the reaction MoH2Cp2* → MoH2(cyclo[CCHCHCHCH])(Cp)* + H* on Mo(110) precovered with 11.4 H per nm² (A = 1.75 nm²) was studied in rev-vdW-DF2 (remark: this method missed its lab check on clean surfaces' barriers; an adsorbate's ring lies on the surface, and has nearly left its metal; an adsorbed state may be short-lived; the barrier may be far too high, as the path may not begin at the reactant's lowest pose), where its E_a from the adsorbed reactant equals 1.15 eV.
Within optB88-vdW//rev-vdW-DF2, HfH(NH₂)Cl₂* dissociation to Hf(NH₂)Cl₂* + H* on the HfN(100) surface exposing both Hf and N (remark: the same calculation in rev-vdW-DF2 missed its lab check) is found to have an E_a from the adsorbed reactant of 1.50 eV.